First-principles data

Ba3SrNi2P2O12 (P-4m2) by r²SCAN+rVV10 → theoretical band gap 0.00 eV
Cr4CoRh (#216) by r²SCAN → Poisson's ratio (Hill average) 0.299, longitudinal speed of sound in a polycrystal 6.908 km/s, transverse speed of sound in a polycrystal 3.697 km/s, elastic Debye temperature 541.7 K
CSe2 (Cmce) by rVV10 → volume 27.8 Å³ per atom
NbNi2Al3 (#123) by SCAN → theoretical band gap 0.00 eV
CdAuF5 (#2), lattice parameters set to CaAuF5 values by MVS → mean electron effective mass 2.56 electron masses
MnFeCo2Pt4 (Pmm2) by GGA-PBEsol → density 15.77 g/cm³, mean distance to the nearest neighbour 2.582 Å, lattice constant a 3.768 Å, lattice constant b 3.785 Å, lattice constant c 7.448 Å, mean distance from the Pt site to its 12 nearest neighbours 2.679 Å
ZrAg6Al (#123) by HSE → density of states within about 0.2 eV of the Fermi level 0.272 states/eV per atom, elastic constant C11 169.2 GPa, elastic constant C12 27.09 GPa, elastic constant C13 86.36 GPa, elastic constant C33 147.0 GPa, elastic constant C44 45.63 GPa
AgSO4 (#82) by PBEsol+D3 (remark: doubtful: it includes the strain energy of another functional's geometry) → formation energy -0.97 eV per atom
ordered NbBr3.5Cl0.5 (#8) by rVV10 → shear modulus (Hill average) 10.07 GPa, Young's modulus (Hill average) 25.92 GPa, Poisson's ratio (Hill average) 0.288
Sn3Ge7Si2 (Cm) by optB88-vdW → density of states within about 0.4 eV of the Fermi level 0.137 states/eV per atom
TaV2Ge2 (#127), uniaxially strained by +1% along [100] by r²SCAN → reflectance at 589 nm 52.78 %, refractive index at 589 nm 3.178, extinction coefficient at 589 nm 3.077, refractive index at 193 nm 2.349, extinction coefficient at 193 nm 2.529
NbRu8 (#139) by r²SCAN → volume 14.1 Å³ per atom